Simulation summary

r2SCAN+rVV10 with HSE06 band edges run on Ba2SiSe4 (P2_1/m), vacancy on the Ba sublattice, crystallographic site 2e, x/a = 0.3, y/b = 0.25, z/c = 0.58 finished: transition level ε(2−/−) measured from the VBM = 1.06 eV, transition level ε(2−/−) measured down from the CBM = 2.19 eV
DD-RSH-CAM run on 3R-molybdenum(IV) selenide, Mo self-interstitial (remark: further charges may be stable) finished: transition level ε(2+/3+) measured from the VBM = 0.17 eV, transition level ε(2+/3+) measured down from the CBM = 1.20 eV, transition level ε(+/2+) measured from the VBM = 0.57 eV, transition level ε(+/2+) measured down from the CBM = 0.80 eV
DD-RSH-CAM run on anti-K2NiF4-type Ca4Sb2O, O self-interstitial (remark: further charges may be stable) finished: transition level ε(2−/0) measured from the VBM = 0.99 eV, transition level ε(2−/0) measured down from the CBM = 0.74 eV
HSE06 run on ordered Mg0.5Hg0.5SnAs2 (I-4), vacancy on the As sublattice finished: transition level ε(0/+) measured from the VBM = 0.31 eV, transition level ε(0/+) measured down from the CBM = 0.15 eV
DD-RSH-CAM run on AgScS2 (P-3m1), H interstitial defect finished: transition level ε(−/+) measured from the VBM = 1.57 eV, transition level ε(−/+) measured down from the CBM = 0.64 eV
DD-RSH-CAM run on CuAu-ordered GaSb0.5As0.5, Sb-on-Ga antisite defect (remark: further charges may be stable) finished: transition level ε(+/2+) measured from the VBM = 0.29 eV, transition level ε(+/2+) measured down from the CBM = 0.40 eV, transition level ε(0/+) measured from the VBM = 0.48 eV, transition level ε(0/+) measured down from the CBM = 0.21 eV
r2SCAN with HSE06 band edges run on wurtzite InN (P63mc), V on In's site (remark: further charges may be stable; Its formation energy is below zero at every Fermi level, so either the crystal takes up this defect in bulk, or a competing phase that would limit it isn't listed) finished: transition level ε(0/+) measured from the VBM = 0.67 eV, transition level ε(0/+) measured down from the CBM = 0.00 eV
r2SCAN with HSE06 band edges run on Rb4ThMo4O16 (C2/c), Nb at the Th position (remark: further charges may be stable) finished: transition level ε(0/+) measured from the VBM = 3.68 eV, transition level ε(0/+) measured down from the CBM = 1.46 eV, transition level ε(−/0) measured from the VBM = 4.38 eV, transition level ε(−/0) measured down from the CBM = 0.77 eV, transition level ε(2−/−) measured from the VBM = 5.10 eV, transition level ε(2−/−) measured down from the CBM = 0.04 eV
HSE06 run on monoclinic hafnium(IV) oxide, Ba-C pair (Ba_Hf–C_O) (remark: Ba_Hf–C_O(-1) is lower with its parts further apart) finished: transition level ε(−/+) measured from the VBM = 3.40 eV, transition level ε(−/+) measured down from the CBM = 2.32 eV
HSE06 run on rhombohedral LaAlO3 (R-3c), vacancy of Al next to interstitial H (remark: the host may rearrange around v_Al–H_i(0); a level of v_Al–H_i may be missing) finished: transition level ε(2−/0) measured from the VBM = 1.01 eV, transition level ε(2−/0) measured down from the CBM = 4.45 eV
DD-RSH-CAM run on Ca2CuZn2P3 (P63/mmc), Cu vacancy finished: transition level ε(−/0) measured from the VBM = 0.03 eV, transition level ε(−/0) measured down from the CBM = 0.91 eV
r2SCAN with HSE06 band edges run on polonium(IV) oxide (Fm-3m), Cl at the O position (remark: further charges may be stable) finished: transition level ε(0/+) measured from the VBM = 2.58 eV
DD-RSH-CAM run on SrMgNiH4 (P2_13), vacancy on the Sr sublattice (remark: further charges may be stable) finished: transition level ε(−/0) measured from the VBM = 2.63 eV, transition level ε(−/0) measured down from the CBM = 0.56 eV, transition level ε(2−/−) measured from the VBM = 2.81 eV, transition level ε(2−/−) measured down from the CBM = 0.38 eV
HSE06 run on chalcopyrite BeSnAs2 (I-42d), Sn on As's site finished: transition level ε(0/+) measured from the VBM = 0.06 eV, transition level ε(0/+) measured down from the CBM = 1.27 eV, transition level ε(−/0) measured from the VBM = 0.48 eV, transition level ε(−/0) measured down from the CBM = 0.86 eV
HSE06 run on Sc3In3ZrSe8 (R-3m), In-on-Sc antisite defect finished: transition level ε(−/0) measured from the VBM = 0.12 eV, transition level ε(−/0) measured down from the CBM = 0.17 eV
r2SCAN with HSE06 band edges run on kieserite (MgSO4·H2O), O self-interstitial finished: transition level ε(+/2+) measured from the VBM = 0.90 eV
HSE06 run on ordered Mg0.5Cd0.5SnAs2 (I-4), O at the As position finished: transition level ε(−/+) measured from the VBM = 0.72 eV, transition level ε(−/+) measured down from the CBM = 0.12 eV
HSE06 run on amorphous ZnSnO3, interstitial Co, mean over sites (remark: this method failed its lab check; a learned potential made the glass; often metastable) finished: transition level ε(3+/4+) measured from the VBM = 0.10 eV, transition level ε(3+/4+) measured down from the CBM = 2.40 eV
DD-RSH-CAM run on BaAg2SnSeS3 (P1), F at the S position, site 1a: 0.56 0.65 0.48 finished: transition level ε(−/+) measured from the VBM = 0.78 eV, transition level ε(−/+) measured down from the CBM = 0.92 eV
r2SCAN with HSE06 band edges run on GeSi3O8 (P3221), interstitial H finished: transition level ε(0/+) measured from the VBM = 4.01 eV, transition level ε(0/+) measured down from the CBM = 2.96 eV
r2SCAN with HSE06 band edges run on C-type scandium sesquioxide, N at the O position (remark: further charges may be stable) finished: transition level ε(2+/3+) measured from the VBM = 1.10 eV
r2SCAN with HSE06 band edges run on tetragonal potassium tetrahydridoborate, B self-interstitial (remark: further charges may be stable) finished: transition level ε(+/3+) measured from the VBM = 1.12 eV, transition level ε(+/3+) measured down from the CBM = 6.28 eV, transition level ε(0/+) measured from the VBM = 4.04 eV, transition level ε(0/+) measured down from the CBM = 3.36 eV, transition level ε(−/0) measured from the VBM = 4.84 eV, transition level ε(−/0) measured down from the CBM = 2.56 eV
HSE06 run on stannite copper zinc tin sulphide, Sb at the Sn position finished: transition level ε(0/+) measured from the VBM = 0.57 eV, transition level ε(0/+) measured down from the CBM = 0.59 eV, transition level ε(−/0) measured from the VBM = 1.11 eV, transition level ε(−/0) measured down from the CBM = 0.05 eV
r2SCAN with HSE06 band edges run on LaPdSbO6 (P312), vacancy on the Sb sublattice finished: transition level ε(2+/3+) measured from the VBM = 1.09 eV, transition level ε(2+/3+) measured down from the CBM = 2.46 eV
HSE06 run on WO3 (P-421m), interstitial O (remark: The perfect crystal gains by a distortion that a defect or a carrier set off in another calculation, so it is probably unstable at 0 K, and these numbers are for the undistorted form) finished: transition level ε(+/2+) measured from the VBM = 1.25 eV, transition level ε(+/2+) measured down from the CBM = 1.22 eV
HSE06 run on dibarium germanate (P2_1/c), vacancy on the Ba sublattice, crystallographic site 4e, x/a = 0.32, y/b = 0.66, z/c = 0.58 finished: transition level ε(0/2+) measured from the VBM = 0.41 eV
r2SCAN with HSE06 band edges run on Rb2NaAl6F21 (C2), vanadium at the Al position, Wyckoff site 4c, atomic coordinates 0.19, 0.22, 0.31 (remark: By its imaginary polar vibration the perfect crystal would distort at 0 K, and these numbers are for the undistorted form) finished: transition level ε(+/2+) measured from the VBM = 1.45 eV, transition level ε(+/2+) measured down from the CBM = 8.11 eV, transition level ε(0/+) measured from the VBM = 3.84 eV, transition level ε(0/+) measured down from the CBM = 5.72 eV, transition level ε(−/0) measured from the VBM = 6.89 eV, transition level ε(−/0) measured down from the CBM = 2.68 eV
HSE06 run on ordered CdGe0.5Si0.5As2 (I-4), vacancy on the Si sublattice (remark: further charges may be stable) finished: transition level ε(0/2+) measured from the VBM = 0.02 eV, transition level ε(0/2+) measured down from the CBM = 0.99 eV
r2SCAN with HSE06 band edges run on orthorhombic yttrium tungstate (Pbcn), Y self-interstitial (remark: further charges may be stable) finished: transition level ε(0/2+) measured from the VBM = 4.83 eV, transition level ε(0/2+) measured down from the CBM = 1.33 eV
DD-RSH-CAM run on Ca6Sb2AsP (P21/c), P vacancy (remark: further charges may be stable) finished: transition level ε(2+/3+) measured from the VBM = 0.19 eV, transition level ε(2+/3+) measured down from the CBM = 1.69 eV, transition level ε(+/2+) measured from the VBM = 0.81 eV, transition level ε(+/2+) measured down from the CBM = 1.07 eV
HSE06 run on AgBiP2Se6 (R-3), H interstitial defect finished: transition level ε(−/+) measured from the VBM = 0.96 eV, transition level ε(−/+) measured down from the CBM = 1.09 eV
HSE06 run on BiSb7Te12 (C2/m), Sb self-interstitial finished: transition level ε(+/3+) measured from the VBM = 0.35 eV, transition level ε(+/3+) measured down from the CBM = 0.14 eV